Computed values

ωB97X-D3(BJ) gives the product complex of the gas-phase protolysis Rh(CH2CHCHCH2)Cp + CH3OH → Rh(CH2CHCHCH2)(CH3O) + CpH (singlet) a Rh–C distance (bond broken in the reaction) of 2.24 Å, a Mayer bond order of the Rh–C bond broken in the reaction of 0.98, a H–O distance (bond broken in the reaction) of 4.52 Å, a Mayer bond order of the H–O bond broken in the reaction of 0.00, a rhodium–oxygen distance for the bond that the reaction forms of 1.95 Å and a Rh-O MBO (bond formed on reaction) of 0.64.